Calculated properties

## CoCuIn [Cmcm, No. 63]
DFT (r2SCAN) results
density of states within about 0.4 eV of the Fermi energy: 0.523 states/eV per atom
maximum local spin moment: 1.751 μ_B

## Ru$_2$PtAl$_3$, (101)-oriented film, about 11 Å thick ({310} on the underlying cubic axes), with Ge for the outermost Al
hybrid DFT (HSE06) results
electron work function: 4.37 eV

## Au2GaTe3 [Cc]
hybrid DFT (HSE06) results
calculated VBM–CBM gap: 0.00 eV

## Hf3GeO8 [I-42m], Si substituting for Ge, 1 in 4
PET-OMat-S+D3(BJ) (machine-learned potential) results
energy of substitution: -3.00 eV

## MgZnIn, (11-20)-oriented film, about 9 Å thick
DFT (PBEsol) results
remark: doubtful
density of states within about 0.2 eV of the Fermi energy: 0.485 states/eV per atom

## FeIr$_2$(100) surface [C2/m, No. 12], 9.3 Å film
r2SCAN+rVV10 results
remark: not the ground state
magnetic moment: 1.21 μB/atom

## FeCuO3 [R-3], (0001) surface, 9.1 Å film
DFT (PBEsol) results
remark: not the ground state
maximum local spin moment: 1.865 μ_B

## Pd$_5$Au [P4/mmm, No. 123]
DFT (r2SCAN) results
atomic volume: 15.3 Å³/atom